DFT results

Y₂GaSi₂ (100) surface [Immm, #71], thickness t = 4.0 Å by DFT-r2SCAN → surface energy 1.25 J/m2
ZrIrAs (100) surface [Imm2, #44], thickness t = 8.3 Å by vdW-DF-cx (remark: doubtful: it includes the strain energy of another functional's geometry) → surface energy 2.03 J/m2
TaNb2C3 [P4/nmm], (100) surface, 9.4 Å film by HISS+SOC (remark: doubtful: it includes the strain energy of another functional's geometry) → surface energy 3.50 J/m2
AgSb₃ (10-10) surface [R-3m, #166], thickness t = 12.1 Å by r2SCAN+D3(BJ) (remark: doubtful: it includes the strain energy of another functional's geometry) → surface energy 0.59 J/m2
Zr4AsN2S [P-6m2], (11-20) surface, 8.4 Å film by DFT (LDA) (remark: doubtful: it includes the strain energy of another functional's geometry) → surface energy 2.09 J/m2
YZrGe (001) surface [I4/mmm, #139], thickness t = 7.9 Å by HSE12s (remark: doubtful: it includes the strain energy of another functional's geometry) → surface energy 0.87 J/m2
Ti₆Al₂C (111) surface [Fm-3m, #225], thickness t = 14.1 Å by DFT-r2SCAN (remark: doubtful: it includes the strain energy of another functional's geometry) → surface energy 1.89 J/m2
BaAs₂Te₂Se₆ (110) surface [P-1, #2], thickness t = 4.3 Å by DFT-r2SCAN → surface energy 0.16 J/m2
NbW (010) surface [Cmmm, #65], thickness t = 9.1 Å by WC (remark: doubtful: it includes the strain energy of another functional's geometry) → surface energy 2.89 J/m2
Ga₂AsSb (100) surface [Pmn2₁, #31], thickness t = 4.2 Å by DFT-r2SCAN → surface energy 0.48 J/m2
Zr₃TaN₂ (010) surface [Cmcm, #63], thickness t = 11.0 Å by SevenNet-0 (machine-learned potential) → surface energy 1.72 J/m2
PdZn₃ (111) surface [Pm-3m, #221], thickness t = 4.4 Å by DFT-r2SCAN → surface energy 1.00 J/m2
Mo₂C (010) surface [Pnnm, #58], thickness t = 10.4 Å by DFT-PBEsol → surface energy 3.36 J/m2
TiNi₅ (010) surface [Cmmm, #65], thickness t = 15.8 Å by SevenNet-l3i5 (machine-learned potential) → surface energy 1.78 J/m2
CoCuSn₄ (11-20) surface [R-3m, #166], thickness t = 6.6 Å by DFT-r2SCAN → surface energy 0.76 J/m2
TiPd [P4/mmm], (110) surface, 9.9 Å film by DFT-HSE06 (remark: doubtful: it includes the strain energy of another functional's geometry) → surface energy 2.00 J/m2
Ba₃Pd₂Ga₂ (100) surface [Immm, #71], thickness t = 10.9 Å by PET-MAD-S 1.6 (machine-learned potential) → surface energy 0.66 J/m2
NaCa₃Bi₂H (100) surface [Immm, #71], thickness t = 11.5 Å by PET-OMat-S (machine-learned potential) → surface energy 0.68 J/m2
BaScAu (100) surface [P4/nmm, #129], thickness t = 12.0 Å by HSE03+SOC (remark: doubtful: it includes the strain energy of another functional's geometry) → surface energy 0.71 J/m2
InGa₂P₂Sb (010) surface [Cm, #8], thickness t = 4.1 Å by DFT-r2SCAN → surface energy 0.52 J/m2
LaCoIrGe₂ (100) surface [I-4m2, #119], thickness t = 6.1 Å by DFT-r2SCAN → surface energy 1.58 J/m2
Rb₂NiSb₂ (100) surface [Cmcm, #63], thickness t = 14.7 Å by SevenNet-0 (machine-learned potential) → surface energy 0.08 J/m2
HfPt₂Au (110) surface [P4/mmm, #123], thickness t = 12.2 Å by DFT-r2SCAN → surface energy 1.40 J/m2
Hf₃ZrBi₂P₂ (11-20) surface [P3m1, #156], thickness t = 9.5 Å by DFT-PBEsol → surface energy 1.67 J/m2
B19′ NiTi (001) surface, thickness t = 13.9 Å by WC (remark: doubtful: it includes the strain energy of another functional's geometry) → surface energy 1.92 J/m2
Y₃Co (100) surface [Pnma, #62], thickness t = 10.3 Å by MS1 (remark: doubtful: it includes the strain energy of another functional's geometry) → surface energy 1.15 J/m2
Mo₄Cr₅ (110) surface [I4/mmm, #139], thickness t = 12.6 Å by MS1 (remark: doubtful: it includes the strain energy of another functional's geometry) → surface energy 2.93 J/m2
YRuZn2 [I4/mmm], (100) surface, 4.0 Å film by DFT-HSE06 (remark: doubtful: it includes the strain energy of another functional's geometry) → surface energy 1.10 J/m2
BaMg₂AuAg (100) surface [I4mm, #107], thickness t = 8.9 Å by DFT-r2SCAN → surface energy 0.73 J/m2
LaCoC (010) surface [P2₁/c, #14], thickness t = 9.3 Å by DFT-r2SCAN → surface energy 1.31 J/m2
SrScSb (100) surface [P4/nmm, #129], thickness t = 11.3 Å by PET-OMat-S (machine-learned potential) → surface energy 0.64 J/m2
Ti₄SnN₂O (11-20) surface [P-6m2, #187], thickness t = 4.6 Å by SevenNet-l3i5 (machine-learned potential) → surface energy 1.48 J/m2